When the Ruddlesden-Popper form of Sr4Sn3O10 (fully relaxed, space group P21/c, axes of the ideal Ruddlesden-Popper cell with a ≤ b) is calculated with LDA (remark: the same calculation in PBEsol on the r2SCAN+rVV10 structure missed its lab check; the Ruddlesden-Popper cell can't hold tilts that may lower it), the optical permittivity along a is 4.18, the optical permittivity along b is 4.18 and the optical permittivity along c is 4.17.
When perovskite-phase BaZrO3 with 2 scandium substituted for zirconium and 1 oxygen vacancy for every 8 formula units (lowest-energy configuration found, zero stress, Amm2, pseudocubic axes a ≤ b ≤ c) is calculated with LDA (remark: the same calculation in PBEsol on the r2SCAN+rVV10 structure missed its lab check), the optical permittivity along a is 4.85, the optical permittivity along b is 4.85 and the optical permittivity along c is 4.80.
We ran GGA-PBEsol on perovskite SrHfO3 with 4 Hf replaced by Sn in a supercell of 8 formula units (single SQS, zero stress, space group P-1, pseudocubic axes a ≤ b ≤ c) (remark: the same calculation in PBEsol on the r2SCAN+rVV10 structure missed its lab check) and found that its optical permittivity along a is 4.35, its optical permittivity along b is 4.38 and its optical permittivity along c is 4.38.
When perovskite NaTaO3 ((110) film at -2% biaxial strain, space group Pnma, pseudocubic axes a ≤ b) is calculated with GGA-PBEsol (remark: the same calculation in PBEsol on the r2SCAN+rVV10 structure missed its lab check), the optical permittivity along a is 5.27, the optical permittivity along b is 5.27 and the optical permittivity along c is 5.24.
We ran PBEsol on r2SCAN+rVV10 geometries on a periodic (111) heterostructure of alternating SrTiO3 and BaZrO3 perovskite layers (period of 1 + 1 cation planes, relaxed to zero stress, I-4, pseudocubic frame with a ≤ b ≤ c) (remark: this method missed its lab check; its symmetry isn't settled) and found that its optical permittivity along a is 5.51, its optical permittivity along b is 5.51 and its optical permittivity along c is 5.54.
When Ruddlesden-Popper Ba5Hf4O13 (stress-free, space group I4/mmm, the ideal Ruddlesden-Popper cell's axes a ≤ b) is calculated with GGA-PBEsol (remark: the same calculation in PBEsol on the r2SCAN+rVV10 structure missed its lab check; its symmetry isn't settled), the optical permittivity along a is 4.61, the optical permittivity along b is 4.61 and the optical permittivity along c is 4.64.
We ran PBEsol on r2SCAN+rVV10 geometries on perovskite-phase CaTiO3 with 2 indium substituted for titanium and 1 oxygen vacancy for every 8 formula units (lowest-energy configuration found, zero stress, space group P1, pseudocubic axes with a ≤ b ≤ c) (remark: this method missed its lab check) and found that its optical permittivity along a is 5.45, its optical permittivity along b is 5.25 and its optical permittivity along c is 5.32.
When perovskite CaTiO3 with 6 Ca replaced by Pb in a supercell of 8 formula units (single SQS, fully relaxed, space group Pmm2, pseudocubic a ≤ b ≤ c) is calculated with PBEsol on r2SCAN+rVV10 geometries (remark: this method missed its lab check; functionals give different forms of the perovskite cell), the optical permittivity along a is 6.64, the optical permittivity along b is 6.70 and the optical permittivity along c is 6.09.
When SrHfO3 perovskite with 2 Gd on Sr sites and 1 strontium vacancy per 8 f.u. (lowest-energy configuration found, zero stress, space group Pm, pseudocubic axes with a ≤ b ≤ c) is calculated with PBEsol on r2SCAN+rVV10 geometries (remark: this method missed its lab check), the optical permittivity along a is 4.41, the optical permittivity along b is 4.43 and the optical permittivity along c is 4.51.
When the Ruddlesden-Popper form of Ba4Ti3O10 ((001)-oriented film under +2% biaxial strain, space group Fmm2 (No. 42), ideal RP cell setting with a ≤ b) is calculated with GGA-PBEsol (remark: the same calculation in PBEsol on the r2SCAN+rVV10 structure missed its lab check), the optical permittivity along a is 5.27, the optical permittivity along b is 5.27 and the optical permittivity along c is 5.53.
We ran GGA-PBEsol on (K, Ta) co-doped Ruddlesden-Popper Sr5Ti4O13 (1 K on Sr sites and 1 Ta on Ti sites per 2 formula units) (lowest-energy ordering found, relaxed to zero stress, SG C2, in-plane axes of the ideal Ruddlesden-Popper cell labeled a ≤ b) (remark: the same calculation in PBEsol on the r2SCAN+rVV10 structure missed its lab check) and found that its optical permittivity along a is 5.62, its optical permittivity along b is 5.62 and its optical permittivity along c is 5.22.
We ran PBEsol on r2SCAN+rVV10 geometries on SrZrO3 perovskite with 2 La on Sr sites and 1 strontium vacancy per 8 f.u. (lowest-energy configuration found, zero stress, space group Pm, pseudocubic axes with a ≤ b ≤ c) (remark: this method missed its lab check) and found that its optical permittivity along a is 4.72, its optical permittivity along b is 4.73 and its optical permittivity along c is 4.74.
We ran LDA on the Ruddlesden-Popper form of Ca4Ti3O10 (epitaxial (001) film at 0% misfit strain, P21/c symmetry, axes referred to the undistorted Ruddlesden-Popper cell, a ≤ b) (remark: the same calculation in PBEsol on the r2SCAN+rVV10 structure missed its lab check; the Ruddlesden-Popper cell can't hold tilts that may lower it) and found that its optical permittivity along a is 5.73, its optical permittivity along b is 5.73 and its optical permittivity along c is 5.53.